Computed values

adsorbate-free monoclinic HfO2(001) surface, ordered monolayer of the phosphonic acid C8H19O3P (R-PO(OH)2 → RPO3H* + H*, R = octyl, H* on a surface anion) | r2SCAN+rVV10 on rev-vdW-DF2 geometries (remark: not checked against measurements; a small difference, which magnifies errors; at one density or more, protons moved, so the layer isn't quite the equation's product; at one density or more, includes a rearrangement of the surface) | grafting energy per additional molecule between grafting densities of 2.53 and 3.79 nm⁻² (negative = favourable) -3.6 eV
the aqueous cleavage of the Si-O bond of Si(OH)-O at a corner of the prism Si6O9, on the edge between its two triangles, whose other corners bear H (a cluster model of SiO2) by OH⁻, 3 further explicit waters, etchant at 1 mol/L, associative path | ωB97M-V/C-PCM//B3LYP-D4 (remark: this method missed its lab check; the change with temperature is unreliable) | log10 of the pseudo-first-order Eyring rate constant per bond in s⁻¹ at 80 °C and 1 mol/L etchant 3.2